First-principles data

At the AM05 level, Nb3VW2 (P3m1) shows a DOS within ~0.4 eV of EF of 1.027 states/eV per atom.

According to HSEsol+SOC, Zr3CoAu5Al3 (Imm2) has a DOS within ~0.4 eV of EF of 0.262 states/eV per atom.

According to HSE, Al5InAs6 (P-31m) (-1% uniaxial strain along [1-100]) has a DOS within ~0.4 eV of EF of 0.242 states/eV per atom, a ΔE vs. the undeformed cell of 0.593 meV per atom and a σ (uniaxial, tension positive) of -1.026 GPa.

At the HISS level, Cr2WRh9 (P-3m1) (remark: doubtful: the cell isn't fully relaxed) shows a DOS within ~0.4 eV of EF of 0.560 states/eV per atom, a spin polarisation of the electronic states near the Fermi level of 26.89 % and a max. atomic spin moment ms of 3.473 Bohr magnetons.

At the optPBE-vdW level, Ba2Zn3 (C2/m) shows a DOS within ~0.4 eV of EF of 0.772 states/eV per atom.

According to HSE, Zr3C2S (P63/mmc) has a DOS within ~0.4 eV of EF of 0.177 states/eV per atom.

According to HISS, Sn2Pb9Si (P3m1) has a DOS within ~0.4 eV of EF of 0.168 states/eV per atom.

According to r²SCAN, SnGeMo2O8 (Imm2) (remark: not the ground state) has a DOS within ~0.4 eV of EF of 0.153 states/eV per atom, a spin polarisation of the electronic states near the Fermi level of 96.81 %, a highest phonon frequency at q = 0 for the cell used in the calculation of 748.7 cm-1, a max. atomic spin moment ms of 1.349 Bohr magnetons and an excess enthalpy over a mechanical mixture of I41md SnMoO4 and I41md GeMoO4 of 7.091 meV per atom.

At the optPBE-vdW level, ScSnO2 (C2/m) shows a DOS within ~0.4 eV of EF of 0.120 states/eV per atom.

According to OFR2, Cu2AgNi3O6 (C2/m) has a DOS within ~0.4 eV of EF of 0.331 states/eV per atom, a spin polarisation of the electronic states near the Fermi level of 84.98 % and a max. atomic spin moment ms of 1.360 Bohr magnetons.

At the HSEsol level, Y3InN (Pm-3m) shows a DOS within ~0.4 eV of EF of 0.326 states/eV per atom.

According to r²SCAN, MnFe2Co3Si6 (C2/m) (remark: doubtful) has a DOS within ~0.4 eV of EF of 0.299 states/eV per atom, a spin polarisation of the electronic states near the Fermi level of 59.66 % and a max. atomic spin moment ms of 0.789 Bohr magnetons.

According to r2SCAN+D3(BJ)-ATM, In5GaS8 (I-4) has a DOS within ~0.4 eV of EF of 0.243 states/eV per atom.

At the r²SCAN level, IrSiGe (Pmn21) shows a DOS within ~0.4 eV of EF of 0.354 states/eV per atom, a highest phonon frequency at q = 0 for the cell used in the calculation of 436.8 cm-1 and an excess enthalpy over a mechanical mixture of Pnnm IrGe2 and Pnnm IrSi2 of -12.02 meV per atom.

According to HSE, Sc3Ir3Co3Al2In (Imm2) has a DOS within ~0.4 eV of EF of 0.173 states/eV per atom and an excess enthalpy over a mechanical mixture of F-43m ScIrCoAl and F-43m ScIrCoIn of 5.854 meV per atom.

At the LDA level, Sr4NiPtCu2P4 (Imm2) (+2% biaxial strain parallel to (001)) (remark: doubtful) shows a DOS within ~0.4 eV of EF of 0.331 states/eV per atom.

According to GGA-PBEsol, GaAl2N2P (Cm) has a DOS within ~0.4 eV of EF of 0.111 states/eV per atom and a highest phonon frequency at q = 0 for the cell used in the calculation of 700.3 cm-1.

At the AM05 level, YCoIn2 (Cmcm) shows a DOS within ~0.4 eV of EF of 0.843 states/eV per atom.

At the vdW-DF3-opt1 level, Sn5GeSi3C3 (Cm) (+1% biaxial strain in the (010) plane) shows a DOS within ~0.4 eV of EF of 0.127 states/eV per atom.

According to GGA-PBEsol, K2SrLa3Ca6 (I4mm) has a DOS within ~0.4 eV of EF of 1.378 states/eV per atom, a Voigt–Reuss–Hill shear modulus of 7.41 GPa, an E_Hill of 18.72 GPa, an elastic tensor component C11 of 25.88 GPa, an elastic tensor component C12 of 3.33 GPa and an elastic tensor component C13 of 11.50 GPa.

At the HSE level, TiPd3Zn2 (P4/mmm) shows a DOS within ~0.4 eV of EF of 0.295 states/eV per atom, a spin polarisation of the electronic states near the Fermi level of 20.16 % and a max. atomic spin moment ms of 0.781 Bohr magnetons.

According to HSE, Cu10SnGe (C2/m) (at 6 GPa) has a DOS within ~0.4 eV of EF of 0.213 states/eV per atom.

According to r²SCAN, Hf3ScTa4Ga4 (I4mm) has a DOS within ~0.4 eV of EF of 0.686 states/eV per atom, a highest phonon frequency at q = 0 for the cell used in the calculation of 236.8 cm-1 and an excess enthalpy over a mechanical mixture of P4/nmm ScTaGa and P4/nmm HfTaGa of 13.38 meV per atom.

At the GFN1-xTB (tight binding) level, MgTi2O4 (Fd-3m) (+2% uniaxial strain along [001], other dimensions held) shows a DOS within ~0.4 eV of EF of 1.143 states/eV per atom, a ΔE vs. the undeformed cell of 1.927 meV per atom and a σ (uniaxial, tension positive) of 2.733 GPa.